- Co4CaAs2 (space group P42/mnm): HISS (remark: doubtful: the cells may be in different spin or electronic states, so their differences needn't come from the stated change) net spin moment 1.02 μB per atom
- BaRh2F12 (space group P-1): rVV10 net spin moment 0.27 μB per atom
- FeSbTe (space group Pnma): HSE06 (remark: not the ground state; doubtful: it relaxed to a cell whose proportions differ from the given one's by over 8%) net spin moment 1.00 μB per atom
- CrKO2(11-20) surface (space group P63/mmc), film 6.1 angstroms in thickness: GGA-PBEsol (remark: not the ground state) net spin moment 0.75 μB per atom
- CuUAs2(100) surface (space group P4/nmm), film 5.9 angstroms in thickness: HSE06 net spin moment 0.59 μB per atom
- CoFe6 (space group R-3): LDA net spin moment 2.16 μB per atom
- PdMnTe4, (010)-oriented slab, thickness ≈ 8 Å, indexed as {11-20} in the underlying hexagonal cell, Cd substituted for the outermost Mn: r²SCAN net spin moment 0.24 μB per atom
- AuURbSe3(110) surface (space group Cmcm), film 11.9 angstroms in thickness: LDA net spin moment 0.33 μB per atom